DFT results

[r²SCAN with HSE06 band edges] InNbO4 [C2/m], W on Nb's site (remark: further charges may be stable): donor ionization energy (+/0) = 0.95 eV
[r²SCAN with HSE06 band edges] tetragonal SrTiO3 [No. 99], Ti self-interstitial (Ti_{i}) (remark: further charges may be stable; By its imaginary polar vibration the perfect crystal would distort at 0 K, and these numbers are for the undistorted form): Ec − ε(4+/3+) = 0.73 eV
[r²SCAN with HSE06 band edges] orthorhombic CdGaON [No. 29], vacancy on the O sublattice (V_{O}) (remark: further charges may be stable): Ec − ε(2+/0) = 0.65 eV
[DD-RSH-CAM] monoclinic SrTaF7 [No. 11], Ti at the Ta position (Ti_{Ta}): Ec − ε(−/2−) = 2.07 eV